Simulation summary

We ran SevenNet-0 (machine-learned potential) on Ga4 Hf5 Mo2 Ti1 (space group Cm) and found that its volume is 18.0 Å³ per atom.
We ran HSE06 on Ir1 Pt1 Rh2 (space group I4/mmm) (remark: doubtful: it includes the strain energy of another functional's geometry) and found that its formation energy is -0.01 eV per atom.